Computed values

Crystal, Symmetry, Case, Method, Remark, ν at 50% cumulative κL [THz], Λph at 50% cumulative κph [nm]
beta-SiC, -, "F_i center, charge +1, no free-carrier scattering, 1e20 defects/cm³, 300 K, relaxation-time approximation", r²SCAN + T-matrix and Boltzmann transport, "this method missed its lab check on dopants that give free carriers; the defect's scattering is probably a little low; may not be converged in the phonon mesh; rough, as an atom is too loosely held to be harmonic", 3.8, 840
B4 ZnO, -, "Se_O center, neutral, 1e20 defects/cm³, 300 K, relaxation-time approximation", PBEsol (partly with r²SCAN force constants) + T-matrix and Boltzmann transport, the same calculation in r2SCAN missed its lab check, 2.1, 72
diamond cubic Si, -, "Al_Si center, charge -1, no free-carrier scattering, 1e20 defects/cm³, 300 K, relaxation-time approximation", r²SCAN + T-matrix and Boltzmann transport, this method missed its lab check on dopants that give free carriers, 2.4, 720
zinc-blende GeSi, -, "Bi_Si center, ordered model, charge +1, no free-carrier scattering, 1e20 defects/cm³, 300 K, relaxation-time approximation", r²SCAN + T-matrix and Boltzmann transport, "this method missed its lab check on dopants that give free carriers; the real, disordered material conducts heat much less well", 2.6, 100
ZnInGaO4, "R3m, rhombohedral", "B_Ga center, ordered model, charge +2, B relaxed off the site, no free-carrier scattering, 1e20 defects/cm³, 300 K, relaxation-time approximation", PBEsol (partly with r²SCAN force constants) + T-matrix and Boltzmann transport, "the same calculation in r2SCAN missed its lab check on dopants that give free carriers; the defect's scattering is probably a little low; the real, disordered material conducts heat much less well", 1.3, 220
monoclinic Ga2O3, -, "vacancy on the O sublattice, fourfold O site, neutral, 1e20 defects/cm³, 300 K, relaxation-time approximation", HSE06 (partly with r²SCAN force constants) + T-matrix and Boltzmann transport, the same calculation in r2SCAN missed its lab check; a lower structure may have been missed; this charge state may not be the stable one, 2.1, 70
alpha-Al2O3, R-3c, "Ta on Al's site, charge +2, no free-carrier scattering, 1e20 defects/cm³, 300 K, relaxation-time approximation", r²SCAN + T-matrix and Boltzmann transport, this method missed its lab check on dopants that give free carriers; the defect's scattering is probably a little low; may not be converged in the phonon mesh, 5.4, 28
2H-AlN, -, "Zr_Al center, charge +1, no free-carrier scattering, 1e20 defects/cm³, 300 K, relaxation-time approximation", PBEsol (partly with r²SCAN force constants) + T-matrix and Boltzmann transport, the same calculation in r2SCAN missed its lab check on dopants that give free carriers; the defect's scattering is probably a little low, 5.6, 86